{"formula": "Br2CsI", "sg": "Pnma, no. 62", "case": "(010) facet", "xc": "r2SCAN+rVV10", "ionization potential [eV]": 6.04}
{"formula": "corundum-type In2O3", "case": "(01-12) facet", "xc": "r2SCAN", "ionization potential [eV]": 6.17, "experimental value": "In2O3 (Ia-3): ionisation energy = 8.15 eV"}
{"formula": "F6MoSc", "sg": "Fm-3m, no. 225", "case": "(100) facet", "xc": "r2SCAN", "ionization potential [eV]": 6.06}
{"formula": "O2Zr", "sg": "C2/m, no. 12", "case": "(100) facet", "xc": "r2SCAN", "ionization potential [eV]": 7.36}
{"formula": "orthorhombic N2SiZn", "case": "(110) facet", "xc": "r2SCAN", "ionization potential [eV]": 5.03}
{"formula": "CdO", "sg": "Fm-3m, no. 225", "case": "(100) facet", "xc": "r2SCAN", "ionization potential [eV]": 4.98}
{"formula": "K3AsTeS3", "sg": "Pnma", "case": "(011) surface", "xc": "r2SCAN", "ionization potential [eV]": 5.26}
{"formula": "alpha-AlH4Li", "sg": "P21/c, no. 14", "case": "(11-2) facet", "xc": "r2SCAN", "ionization potential [eV]": 6.61}
{"formula": "FeN", "sg": "F-43m, no. 216", "case": "(110) facet", "xc": "r2SCAN", "ionization potential [eV]": 4.37}
{"formula": "RbBaHgSb", "sg": "P4/nmm", "case": "(101) surface", "xc": "r2SCAN", "ionization potential [eV]": 2.94}
{"formula": "mullite-type Bi2Fe4O9", "case": "(010) facet", "xc": "r2SCAN+U", "ionization potential [eV]": 5.50}
{"formula": "Ag2Cs2PaTe4", "sg": "C222, no. 21", "case": "(010) facet", "xc": "r2SCAN+rVV10", "ionization potential [eV]": 2.37}
{"formula": "Ca2SiO4", "sg": "P-42m", "case": "(101) surface", "xc": "r2SCAN", "ionization potential [eV]": 5.66}
{"formula": "CN4Zr2", "sg": "P63/mmc, no. 194", "case": "(10-10) facet", "xc": "r2SCAN", "ionization potential [eV]": 5.72}
{"formula": "cubic perovskite CsF3Mg", "case": "(211) facet", "xc": "r2SCAN", "ionization potential [eV]": 7.57}
{"formula": "BiCdNa", "sg": "P4/nmm, no. 129", "case": "(001) facet", "xc": "r2SCAN+rVV10", "ionization potential [eV]": 2.96}
{"formula": "Mn2FeRuO6", "sg": "R-3", "case": "(0001) surface", "xc": "r2SCAN+U", "ionization potential [eV]": 4.46}
{"formula": "NiO2Sr", "sg": "Cmcm, no. 63", "case": "(010) facet, no spin", "xc": "r2SCAN+U", "ionization potential [eV]": 3.12}
{"formula": "ClSV", "sg": "C2/m, no. 12", "case": "(100) facet", "xc": "r2SCAN+rVV10", "ionization potential [eV]": 5.79}
{"formula": "LiFeP2O7", "sg": "P21", "case": "(100) surface", "xc": "r2SCAN+U", "ionization potential [eV]": 7.49}
{"formula": "Li2MnO8S2", "sg": "P21/c, no. 14", "case": "(011) facet", "xc": "r2SCAN", "ionization potential [eV]": 6.01}
{"formula": "O4Pt3Zn", "sg": "Cmmm, no. 65", "case": "(021) facet", "xc": "r2SCAN", "ionization potential [eV]": 5.25}
{"formula": "AlNaTe2", "sg": "Pmc21, no. 26", "case": "(010) facet", "xc": "r2SCAN", "ionization potential [eV]": 4.36}
{"formula": "Be4LiP3", "sg": "Cmcm, no. 63", "case": "(010) facet", "xc": "r2SCAN", "ionization potential [eV]": 4.38}
{"formula": "BHO2", "sg": "P212121, no. 19", "case": "(001) facet", "xc": "r2SCAN+rVV10", "ionization potential [eV]": 8.41}
{"formula": "NaTcO(AsO4)", "sg": "Pna21", "case": "(100) surface", "xc": "r2SCAN", "ionization potential [eV]": 5.11}
{"formula": "BBe7NO7", "sg": "P3m1, no. 156", "case": "(11-20) facet", "xc": "r2SCAN", "ionization potential [eV]": 5.73}
{"formula": "BiFeO3", "sg": "P63cm, no. 185", "case": "(10-10) facet", "xc": "r2SCAN+rVV10", "ionization potential [eV]": 4.81}
{"formula": "SiO2", "sg": "P2", "case": "(001) surface", "xc": "r2SCAN+rVV10", "ionization potential [eV]": 8.64, "experimental value": "SiO2 (amorphous): ionisation energy = 9.4 eV"}
{"formula": "BaN2Si", "sg": "Cmce, no. 64", "case": "(010) facet", "xc": "r2SCAN", "ionization potential [eV]": 1.66}
{"formula": "Si2Sr", "sg": "Pnma, no. 62", "case": "(001) facet", "xc": "r2SCAN", "ionization potential [eV]": 3.38}
{"formula": "CaCl2", "sg": "Fm-3m, no. 225", "case": "(111) facet", "xc": "r2SCAN", "ionization potential [eV]": 7.66}